{"formula": "LaNi₂ (111) [Fd3̄m]/Nd (0001) [P6₃/mmc]", "xc": "r2SCAN+rVV10", "ideal work of separation [J/m2]": 2.00, "shortest distance across the interface [Å]": 2.79, "ΔΦ (LaNi₂ relative to Nd) [eV]": -0.02}
{"formula": "P63/mmc WS2(0001) on P-3m1 Ho2O2Se(0001)", "xc": "r2SCAN+rVV10 with HSE06 band edges", "remark": "4f levels left out", "VBO (WS₂ relative to Ho₂O₂Se) [eV]": -0.77, "CBO (WS₂ relative to Ho₂O₂Se) [eV]": -2.23}
{"formula": "I4/mcm W5Si3(110) on Fm-3m SrCl2(110)", "xc": "r2SCAN+rVV10", "remark": "this method failed a lab check: work of separation", "ideal work of separation [J/m2]": 0.93}
{"formula": "monolayer PtSe₂ stacked on monolayer ZnPS₃", "xc": "r2SCAN+rVV10 with HSE06 band edges", "CBO (PtSe₂ relative to ZnPS₃) [eV]": -0.711}
{"formula": "La₂Hf₂O₇ (110) [Fd3̄m]/Ba₂ZrS₄ (110) [I4/mmm] interface", "xc": "r2SCAN+rVV10 with HSE06 band edges", "VBO (La₂Hf₂O₇ relative to Ba₂ZrS₄) [eV]": -1.40, "CBO (La₂Hf₂O₇ relative to Ba₂ZrS₄) [eV]": 3.14}
{"formula": "C2/m TaSb2(20-1) on F-43m SiC(110)", "xc": "r2SCAN+rVV10", "shortest distance across the interface [Å]": 2.18, "dipole potential step across the interface [eV]": -0.17}
{"formula": "MnIr (110) [P4/mmm]/LaN (100) [Fm3̄m]", "xc": "r2SCAN+rVV10", "shortest distance across the interface [Å]": 2.03, "dipole potential step across the interface [eV]": 2.28}
{"formula": "Si (111)/Y₃Si₅ interface, with segregated Zr", "xc": "DFT-r2SCAN", "interfacial energy γ [J/m2]": -0.28}
{"formula": "crystalline W3Au on amorphous ZrO2 with 4.5 O/nm² between them", "xc": "r2SCAN with HSE06 band edges", "remark": "a learned potential made the glass; doubtful", "Schottky barrier Φp [eV]": 3.428}
{"formula": "Pm-3n Nb3Sn(100) on Fm-3m BaSe(100)", "xc": "r2SCAN+rVV10 with HSE06 band edges", "remark": "this method failed a lab check: a barrier's change between two metals on one substrate", "Schottky barrier Φn [eV]": 0.38, "Schottky barrier Φp [eV]": 2.29}
{"formula": "GaN (112̄0) [P6₃mc]/Bi₂Te₃ (0001) [R3̄m] interface", "xc": "r2SCAN+rVV10", "remark": "this method missed its lab check", "CBO (GaN relative to Bi₂Te₃) [eV]": 2.04}
{"formula": "CdS (0001)/ZrGe interface", "xc": "r2SCAN with HSE06 band edges", "remark": "this method failed its lab check", "Schottky barrier Φn [eV]": -0.27, "Schottky barrier Φp [eV]": 2.43}
{"formula": "HfH₂ (112) [I4/mmm]/Al₂O₃ (0001) [R3̄c]", "xc": "r2SCAN+rVV10", "shortest distance across the interface [Å]": 1.87, "dipole potential step across the interface [eV]": 0.58}
{"formula": "crystalline NbScN₂ on top of a-Al₂O₃", "xc": "DFT-r2SCAN", "remark": "a learned potential made the glass", "vacuum WF of the gate electrode with the dielectric removed [eV]": 2.420, "work of adhesion Wad for rigid separation [J/m2]": 1.577}
{"formula": "monolayer ZrS₂ stacked on monolayer PtSeTe", "xc": "HSE06 with r2SCAN's spin-orbit shift", "remark": "unreliable, as it has next to no gap", "calculated bandgap of PtSeTe [eV]": 1.131, "calculated bandgap of ZrS₂ [eV]": 1.981}
{"formula": "LaS (100) [Fm3̄m]/Si₃N₄ (101̄0) [P6₃/m]", "xc": "r2SCAN+rVV10", "remark": "this method failed a lab check: work of separation", "ideal work of separation [J/m2]": 2.07}
{"formula": "HgCdTe₂ (001) [P4̄m2] [zincblende (100)]/OsAl₂ (001) [I4/mmm] interface", "xc": "r2SCAN+rVV10 with HSE06 band edges", "VBO (HgCdTe₂ relative to OsAl₂) [eV]": -0.06, "CBO (HgCdTe₂ relative to OsAl₂) [eV]": -0.66}
{"formula": "Pt (110) [Fm3̄m]/ZnCN₂ (110) [I4̄2d]", "xc": "r2SCAN+rVV10", "shortest distance across the interface [Å]": 2.09, "dipole potential step across the interface [eV]": 0.15}
{"formula": "Fd-3m C(100) on P63mc CdS(10-10)", "xc": "r2SCAN+rVV10", "shortest distance across the interface [Å]": 1.70}
{"formula": "NbC (100) [Fm3̄m]/InGaO₃ (101̄0) [P6₃/mmc] stack", "xc": "r2SCAN+rVV10 with HSE06 band edges", "remark": "this method failed a lab check: a barrier's change between two metals on one substrate", "Schottky barrier Φn [eV]": 0.21, "Schottky barrier Φp [eV]": 3.09}
{"formula": "VTc (100) [Pm3̄m]/Sr₄As₂O (001) [I4/mmm]", "xc": "r2SCAN+rVV10", "remark": "this method failed a lab check: work of separation", "ideal work of separation [J/m2]": 1.56}
{"formula": "TaB2 on diamond(001)", "xc": "DFT-r2SCAN", "interfacial energy γ [J/m2]": 3.94}
{"formula": "RuAl (110) on MgAl₂O₄ (001)", "xc": "r2SCAN+rVV10", "interfacial separation [Å]": 2.26}
{"formula": "monolayer GeSe stacked on monolayer GeH", "xc": "r2SCAN+rVV10", "binding energy Eb [meV Å⁻²]": 11.51, "interlayer spacing [Å]": 2.515, "interlayer dipole step [eV]": 0.045}
{"formula": "Pm-3m SrTiO3(100) on I-42m Cu2CdGeSe4(001)", "xc": "r2SCAN+rVV10", "ideal work of separation [J/m2]": 0.85, "shortest distance across the interface [Å]": 1.92, "dipole potential step across the interface [eV]": 0.10}
{"formula": "CuAlSe₂ (110) [I4̄2d]/ZnSiAs₂ (110) [I4̄2d]", "xc": "r2SCAN+rVV10", "work of separation W_sep [J/m2]": 1.45, "minimum film–substrate interatomic distance [Å]": 2.34, "potential energy step across the interfacial dipole layer [eV]": -0.04}
{"formula": "NiS (112̄0) [R3m]/Li₃NbO₄ (110) [I4̄3m]", "xc": "r2SCAN+rVV10", "remark": "this method failed a lab check: work of separation", "ideal work of separation [J/m2]": 0.65}
{"formula": "NiAl(110) on SnO2(100) (rutile structure)", "xc": "r2SCAN+rVV10", "remark": "the interface didn't stay intact; this method failed its lab check", "ideal work of separation [J/m2]": 2.11, "adhesion work (no more than twice the surface energy of the metal) [J/m2]": 2.11, "Young contact angle θY [deg]": 87}
{"formula": "MoC (101̄1) [P6̄m2]/BaSe₃ (101) [P4̄2₁m]", "xc": "r2SCAN+rVV10", "remark": "this method failed a lab check: work of separation", "ideal work of separation [J/m2]": 2.38}
{"formula": "PrMg (100) [Pm3̄m]/BaNb₂O₆ (021) [C222₁]", "xc": "r2SCAN+rVV10", "remark": "this method failed a lab check: work of separation", "ideal work of separation [J/m2]": 1.35}
{"formula": "ErGa2 on 4H-SiC(0001)", "xc": "r2SCAN with HSE06 band edges", "remark": "this method failed its lab check; 4f levels left out", "Schottky barrier Φn [eV]": 1.55, "Schottky barrier Φp [eV]": 1.59}
{"formula": "junction between HgₓMg₁₋ₓS (x = 0.3125) and InₓAl₁₋ₓP (x = 0.625) on Hg₀.₃₁₂₅Mg₀.₆₈₇₅S(110)", "xc": "HSE06+SOC", "VBO (Hg₀.₃₁₂₅Mg₀.₆₈₇₅S relative to In₀.₆₂₅Al₀.₃₇₅P) [eV]": -1.033, "calculated bandgap of Hg₀.₃₁₂₅Mg₀.₆₈₇₅S [eV]": 2.613, "calculated bandgap of In₀.₆₂₅Al₀.₃₇₅P [eV]": 2.256}